{"formula": "CoAlGe", "sg": "P4/nmm", "xc": "rVV10+SOC", "density of states within about 0.2 eV of the Fermi level [states/eV per atom]": 0.400, "largest spin moment on one atom [μB]": 0.479, "largest orbital moment on one atom, in size [μB]": 0.004}
{"formula": "NiGaSi2O6", "sg": "R3", "xc": "DFT (PBEsol)", "magnetic moment [μB/atom]": 0.11}
{"formula": "HAlSO5", "sg": "C2/c", "case": "Ga substituting for Al, 1 in 4", "xc": "HSE06 hybrid DFT", "calculated widest gap near the Fermi level [eV]": 7.407, "calculated gap between filled and empty levels [eV]": 7.407}
{"formula": "ordered GaSe0.75S0.25", "sg": "C2/m, No. 12", "case": "2D form, 1L", "xc": "rVV10", "cleavage energy [J/m2]": 0.31}